Calculated properties

We ran DFT-r2SCAN on an O atom (bonded to 2 Ga and 1 Zn; 3.65 Å from the defect) at interstitial H (charge +1; as a hydroxyl; nearest metals Zn at 2.3 Å, Ga at 2.5 Å, Zn at 2.6 Å, Ga at 2.7 Å and Zn at 3.4 Å) in InGaZnO4 (amorphous) (remark: not checked against measurements; a learned potential made the glass; without the cell's charged background, about 0.2 eV higher per unit of positive charge; with the core hole its sign may differ) and found that its ΔE_B(O 1s, initial state) with respect to the pristine-film O average is 0.16 eV and its ΔE_B(O 1s, initial state) with respect to the same site in the defect-free cell is 0.08 eV.